Calculated properties

1. ScTiAu₂ [Pmm2, No. 25], 1 + 1 superlattice: HSE06 heat of formation -0.6 eV atom⁻¹
2. Sc₂Se₃ (scandium(III) selenide), two-dimensional structure: LDA heat of formation -1.7 eV atom⁻¹
3. Ru₂Ni₄Al₂C [P4/mmm, No. 123]: SCAN+rVV10 heat of formation -0.3 eV atom⁻¹
4. Ta₃Nb₃Pt₂ [R32, No. 155], 1 + 1 superlattice: HSE06 calculated VBM–CBM gap 0.0 eV